Computed values

Task: estimate the r2SCAN + T-matrix and Boltzmann transport result for interstitial Ni in rutile SnO2 (P42/mnm) (charge +2, 2 unpaired electrons, no free-carrier scattering, averaged over directions) (remark: this method missed its lab check on dopants that give free carriers; the defect's scattering is probably a little low; leaves out scattering by the defect's spin or reorientation).
Answer: lattice contribution to the thermal conductivity at 300 K with 1 × 10¹⁷ defects per cm³ 47.1 W/mK, lattice thermal conductivity at 300 K for a defect concentration of 1 × 10¹⁸ cm⁻³ 46.9 W/mK, kL (300 K, defect conc. 1e19 cm⁻³) 44.7 W/mK, lattice thermal conductivity (LTC) with 1 × 10^20 defects/cm^3 at T = 300 K 32.9 W/mK and 300 K lattice thermal conductivity at a defect density of 1E21 cm-3 15.1 W/mK

Task: estimate the PBEsol (partly with r2SCAN force constants) + T-matrix and Boltzmann transport result for a C interstitial in GaP (charge +1, 1 unpaired electron, no free-carrier scattering) (remark: the same calculation in r2SCAN missed its lab check on dopants that give free carriers; the defect's scattering is probably a little low; leaves out scattering by the defect's spin or reorientation; from a small supercell, whose images affect the defect strongly).
Answer: lattice contribution to the thermal conductivity at 300 K with 1 × 10¹⁷ defects per cm³ 96.0 W/mK, lattice thermal conductivity at 300 K for a defect concentration of 1 × 10¹⁸ cm⁻³ 89.5 W/mK, kL (300 K, defect conc. 1e19 cm⁻³) 64.5 W/mK, lattice thermal conductivity (LTC) with 1 × 10^20 defects/cm^3 at T = 300 K 31.9 W/mK and 300 K lattice thermal conductivity at a defect density of 1E21 cm-3 13.0 W/mK

Task: estimate the r2SCAN + T-matrix and Boltzmann transport result for K substituting for In in ZnInGaO4 (R3m) (ordered model, charge -2, no free-carrier scattering, 1e20 defects/cm³, averaged over directions) (remark: this method missed its lab check on dopants that give free carriers; the real, disordered material conducts heat much less well).
Answer: lattice thermal conductivity at 300 K with defect scattering from the mass difference only 22.6 W/mK

Q: What does HSE06 (partly with r2SCAN force constants) + T-matrix and Boltzmann transport give for Si substituting for In in InN (charge +1, no free-carrier scattering, 1e20 defects/cm³, averaged over directions) (remark: the same calculation in r2SCAN missed its lab check on dopants that give free carriers)?
A: The lattice thermal conductivity at 300 K with defect scattering from the mass difference only is 78.7 W/mK.